Compound  Symmetry  System  Functional  Remark  Result
C5H5NO3S  P2_1/c, monoclinic  at p = 6 GPa  r²SCAN+D3(BJ)  without LO-TO splitting  highest Γ-point phonon frequency 3332 cm^-1
γ-TaNO  -  -  DFT-PBEsol  -  CBM effective mass 1.17 m_0
La3Ga5SnO14  P321, trigonal  -  DFT (r2SCAN)  -  CBM effective mass 0.41 m_0
AuAlTi2O6  P4/mmm, tetragonal  at p = 6 GPa  hybrid DFT (HSE06)  -  volume per atom 10.6 Å³/atom
Hf2ZrSn2Se10  P-3m1, trigonal  +2% equibiaxial strain in (0001)  rev-vdW-DF2  -  volume per atom 26.2 Å³/atom
Ta2Sn2S7Se  P3m1, trigonal  at p = 1 GPa  rVV10  -  density of states within about 0.4 eV of the Fermi energy 0.342 states/eV per atom
CuZn7  Fm-3m, cubic  -  DFT (LDA)  -  density of states within about 0.2 eV of the Fermi energy 0.297 states/eV per atom
InHfTi2N4  P2/m, monoclinic  under +6.75% shear between [001] and [010]  DFT (r2SCAN)  -  density of states within about 0.2 eV of the Fermi energy 0.467 states/eV per atom; ΔE vs. the undeformed cell 22.87 meV/atom; shear stress σ_s 9.852 GPa
C34H28N4  C2/m  at 6 GPa  r²SCAN+D3(BJ)  without LO-TO splitting  highest Γ-point phonon frequency 3302 cm^-1
SrIr2Si2  I4/mmm, tetragonal  under uniaxial strain of +3% in the [100] direction  hybrid DFT (HSE06)  -  density of states within about 0.2 eV of the Fermi energy 0.202 states/eV per atom
WSiSe  P4/nmm, tetragonal  -  r²SCAN+rVV10  -  volume per atom 17.5 Å³/atom
Pt  R-3m  +2% biaxial strain in the (0001) plane  DFT (r2SCAN)  doubtful  ΔE vs. the undeformed cell 13.19 meV/atom